Simulation summary

(010)-oriented Cs3 Pb4 Pd1 surface in Pmmn by DFT (r2SCAN) => work function φ 1.14 eV
(0001)-oriented 1T-iron ditelluride surface by r²SCAN+rVV10 => work function φ 4.83 eV
(112)-oriented Cr2 Mn3 surface in I4/mmm by r²SCAN+rVV10 => work function φ 4.24 eV
(310)-oriented triniobium aluminide surface in P42/n by DFT (r2SCAN) => work function φ 4.01 eV
(10-14)-oriented P2 Pd15 surface in R-3 by DFT (r2SCAN) => work function φ 4.93 eV
(312)-oriented Be1 Co2 surface in I4/mcm by DFT (PBEsol) => work function φ 4.77 eV
(010)-oriented marcasite-type cobalt diselenide surface by DFT (r2SCAN) => work function φ 4.88 eV
Ti4ON4 in I4/m, (100) surface by DFT (r2SCAN) => work function φ 3.85 eV
(001)-oriented ε1-tricopper germanide surface in Pmmn by DFT (r2SCAN) => work function φ 4.63 eV; vs expt.: Cu3Ge (Pmmn): work function = 4.47 eV (epitaxial film on sapphire, average value, Kelvin probe force microscopy)
GdCo in P63/mmc, (21-30) surface by DFT (r2SCAN) => work function φ 3.19 eV
(01-12)-oriented Mn3 Ti1 V1 Zr1 surface in P-3m1 by DFT (r2SCAN) => work function φ 3.78 eV
(11-22)-oriented AlB2-type zirconium boride surface by DFT (r2SCAN) => work function φ 3.73 eV; vs expt.: ZrB2 (P6/mmm): work function = 3.69 eV (extrapolated to 0 K from linear high-temperature dependence)
(102)-oriented Fe2 Ni1 Pt1 surface in P4/mmm by DFT (r2SCAN) => work function φ 4.72 eV
(110)-oriented Al1 Fe3 Ti2 surface in Cmcm by DFT (r2SCAN) => work function φ 4.06 eV
(100)-oriented Ga1 Ge1 Mn2 surface in I4/mmm by DFT (r2SCAN) => work function φ 4.32 eV
(501)-oriented Fe4 Ir1 surface in I4/m by DFT (r2SCAN) => work function φ 4.23 eV
(011)-oriented Ni2 Y1 surface in Cmcm, without spin polarization by DFT (r2SCAN) => work function φ 3.39 eV
(10-10)-oriented Co2 Ga3 Ni1 surface in P-3m1 by DFT (r2SCAN) => work function φ 4.67 eV
(113)-oriented C1 Co1 La1 surface in P42/mmc, without spin polarization by DFT (PBEsol) => work function φ 2.63 eV
(118)-oriented Ge2 In2 Te1 surface in I41/amd by r²SCAN+rVV10 => work function φ 4.44 eV
(010)-oriented Fe1 Ni1 Y6 surface in P21/m by DFT (r2SCAN) => work function φ 2.93 eV
Lu2Ta3ReRu8OsSn5 in I-4m2, (100) surface by DFT (r2SCAN) => work function φ 4.31 eV
(110)-oriented Au4 Mn1 Sc1 surface in P4/mmm by DFT (r2SCAN) => work function φ 4.44 eV
(130)-oriented Mn3 Pb1 surface in Cmcm by DFT (r2SCAN) => work function φ 3.92 eV
(023)-oriented B1 O1 Ti3 surface in Cmcm by DFT (PBEsol) => work function φ 4.13 eV
(113)-oriented Ga1 Ir8 Ti3 surface in P4/mmm by DFT (r2SCAN) => work function φ 5.03 eV
(110)-oriented Al1 Co1 Mn2 surface in F-43m by DFT (r2SCAN) => work function φ 4.77 eV
(111)-oriented In1 Sb1 Sn3 surface in C2/m by r²SCAN+rVV10 => work function φ 4.49 eV
(210)-oriented Fe3 Lu1 Sc1 V1 surface in P213 by DFT (r2SCAN) => work function φ 3.31 eV
(0001)-oriented As1 C2 Cr4 Ga1 surface in P63/mmc by DFT (r2SCAN) => work function φ 5.40 eV
(201)-oriented Pd1 Si1 Sr1 surface in P213 by DFT (r2SCAN) => work function φ 3.38 eV
(0001)-oriented Hg2 La1 surface in P6/mmm by DFT (r2SCAN) => work function φ 2.72 eV